Calculated properties

Formula, System, Functional, Remark, "Initial-state In 3d binding-energy shift caused by the defect (one atom 2.5 Å from the defect's centre, the higher in value of 2 sorts there) [eV]", "Initial-state O 1s binding-energy shift caused by the defect (one atom 2.8 Å from the defect's centre, the lower in value of 2 sorts there) [eV]", "Initial-state O 1s binding-energy shift caused by the defect (one atom 2.8 Å from the defect's centre, the higher in value of 2 sorts there) [eV]", Initial-state O 1s binding-energy shift caused by the defect (one atom 3.0 Å from the defect's centre) [eV], Initial-state O 1s binding-energy shift caused by the defect (one atom 3.1 Å from the defect's centre) [eV], Initial-state O 1s binding-energy shift caused by the defect (mean over 2 atoms 3.2 Å from the defect's centre) [eV]
a-HfO2 on a-In3GaZn2O8, "O vacancy (charge +2; 0.7 Å into the amorphous In3GaZn2O8 from the interface; nearest its centre are O at 1.9 Å, O at 2.3 Å and Hf at 2.3 Å) in a stack", PBEsol on HSE06 geometries, atoms' shifts narrowly missed their lab check; one small model of the interface, 0.55, 0.45, 0.54, 0.31, 0.37, 0.24